Simulation summary

* F2I2K2Pb (I4/mmm): r2SCAN+rVV10 shifted to the HSE06 gap zero-frequency electronic refractive index 1.90, high-frequency dielectric constant 3.60, RI at 589 nm 1.97, long-wavelength Δn 0.299, birefringence Δn at 589 nm 0.367, Abbe number 18